{"formula": "surface reaction H2O_ads → OH_ads + H_ads on Mo(110) with 10.7 × 10¹⁴ cm⁻² of preadsorbed O", "case": "slab cell with a surface area of 1.12 nm²", "xc": "rev-vdW-DF2", "remark": "this method missed its lab check on clean surfaces' barriers; the layer has a lower arrangement that the search missed; counts from the reactant's rearranged layer", "ΔΔE_TS (covered − clean, each vs. gas phase) [eV]": 0.29}
{"formula": "SiH* dissociation into H* and Si* on F-covered Ir(211) (14.6 F atoms nm⁻²)", "case": "slab cell with a surface area of 1.09 nm²", "xc": "r2SCAN+rVV10//rev-vdW-DF2", "remark": "the same calculation in rev-vdW-DF2 missed its lab check on clean surfaces' barriers; the layer has a lower arrangement that the search missed; the layer rearranges into a higher form than its reference, and a lower one may exist; a reactant or product has no intact minimum", "ΔΔE_TS (covered − clean, each vs. gas phase) [eV]": 3.27}
{"formula": "reaction Al(CH3)3* → Al(CH3)2* + CH3* on Al/Ni-terminated NiAl(110) precovered with 1.8 (Cp) per nm²", "case": "slab cell with a surface area of 1.64 nm²", "xc": "optB88-vdW//rev-vdW-DF2", "remark": "the same calculation in rev-vdW-DF2 missed its lab check on clean surfaces' barriers; the clean surface's cell may differ in width", "ΔΔE_TS (covered − clean, each vs. gas phase) [eV]": 0.07}
{"formula": "reaction H2* → 2 H* on Si-terminated tetragonal MoSi2(112) precovered with 14.5 O per nm²", "case": "slab cell with a surface area of 1.24 nm²", "xc": "rev-vdW-DF2", "remark": "this method missed its lab check on clean surfaces' barriers; the layer has a lower arrangement that the search missed; the surface itself rearranges; may include a further rebuilding of the surface; it binds differently on the clean surface", "ΔΔE_TS (covered − clean, each vs. gas phase) [eV]": 0.37}
{"formula": "surface reaction CH2CCC(ads) → CH2C(ads) + C2(ads) on Ni/Si-terminated NiSi(111) with preadsorbed Si at a coverage of 13.0 nm⁻²", "case": "slab cell with a surface area of 1.16 nm²", "xc": "RPBE//rev-vdW-DF2", "remark": "the clean surface was searched harder than the layer", "ΔΔE_TS (covered − clean, each vs. gas phase) [eV]": 0.72}
{"formula": "dissociation step O2(a) → 2 O(a) over Rh(111) with a Cp ligand density of 1.9 nm⁻²", "case": "slab cell with a surface area of 1.57 nm²", "xc": "RPBE//rev-vdW-DF2", "remark": "the clean surface's value is doubtful; the clean surface's cell may differ in width", "ΔΔE_TS (covered − clean, each vs. gas phase) [eV]": -0.11}
{"formula": "reaction Co(CO)2* → Co(CO)* + CO* on Co/Si-terminated CoSi(100) precovered with 8.5 SiCl per nm²", "case": "slab cell with a surface area of 1.17 nm²", "xc": "optB88-vdW//rev-vdW-DF2", "remark": "the same calculation in rev-vdW-DF2 missed its lab check on clean surfaces' barriers; the layer rearranges into a higher form than its reference, and a lower one may exist; the search may have missed a lower arrangement of the layer; only an estimate, as no saddle converged; the clean surface's value is doubtful", "ΔΔE_TS (covered − clean, each vs. gas phase) [eV]": 0.83}
{"formula": "reaction SiH3N(CH3)2* → N(CH3)2* + SiH3* on Si-terminated IrSi(011) (axes b < a < c) precovered with 3.8 PF3 per nm²", "case": "slab cell with a surface area of 1.57 nm²", "xc": "optB88-vdW//rev-vdW-DF2", "remark": "the same calculation in rev-vdW-DF2 missed its lab check on clean surfaces' barriers; only an estimate, as no saddle converged; the clean surface's value is doubtful; it binds differently on the clean surface", "ΔΔE_TS (covered − clean, each vs. gas phase) [eV]": 1.76}
{"formula": "reaction Ru(EtCp)2* → Ru(EtCp)* + (EtCp)* on Ru(0001) precovered with 1.3 (EtCp) per nm²", "case": "slab cell with a surface area of 1.59 nm²", "xc": "r2SCAN+rVV10//rev-vdW-DF2", "remark": "the same calculation in rev-vdW-DF2 missed its lab check on clean surfaces' barriers; the clean surface's value is doubtful; DFT didn't follow the whole path", "ΔΔE_TS (covered − clean, each vs. gas phase) [eV]": 0.24}
{"formula": "reaction H2* → 2 H* on Al-terminated θ-CuAl2(001) precovered with 2.7 (Cp) per nm²", "case": "slab cell with a surface area of 1.83 nm²", "xc": "optB88-vdW//rev-vdW-DF2", "remark": "the same calculation in rev-vdW-DF2 missed its lab check on clean surfaces' barriers; the clean surface's cell may differ in width", "ΔΔE_TS (covered − clean, each vs. gas phase) [eV]": 0.38}
{"formula": "reaction HCl* → Cl* + H* on Al/Sc-terminated Al3Sc(111) precovered with 8.6 Cl per nm²", "case": "slab cell with a surface area of 1.16 nm²", "xc": "rev-vdW-DF2", "remark": "this method missed its lab check on clean surfaces' barriers; the clean surface's value is doubtful; it binds differently on the clean surface", "ΔΔE_TS (covered − clean, each vs. gas phase) [eV]": 0.50}
{"formula": "SiH3Cl* dissociation into SiH3* and Cl* on Si-terminated C54 TiSi2(111) with 8.8 Si adatoms per nm²", "case": "slab cell with a surface area of 1.36 nm²", "xc": "r2SCAN+rVV10//rev-vdW-DF2", "remark": "the same calculation in rev-vdW-DF2 missed its lab check on clean surfaces' barriers; the clean surface's value is doubtful", "ΔΔE_TS (covered − clean, each vs. gas phase) [eV]": 0.37}
{"formula": "reaction Si2H6* → SiH3SiH2* + H* on Si-terminated CoSi2(111) precovered with 3.6 CO per nm²", "case": "slab cell with a surface area of 1.12 nm²", "xc": "optB88-vdW//rev-vdW-DF2", "remark": "the same calculation in rev-vdW-DF2 missed its lab check on clean surfaces' barriers; the clean surface's value is doubtful; it binds differently on the clean surface", "ΔΔE_TS (covered − clean, each vs. gas phase) [eV]": 0.56}